Simulation summary

Q: What does r²SCAN give for CaMgAg in Cmcm?
A: The hyperbolic window width is 0.00 eV and the average interband contribution to Im(ε) in the 800–2500 nm range is 34.

Q: What does r²SCAN+rVV10 give for La6SbAs2Se3 in C2/m?
A: The hyperbolic window width is 0.00 eV and the average interband contribution to Im(ε) in the 800–2500 nm range is 1.5.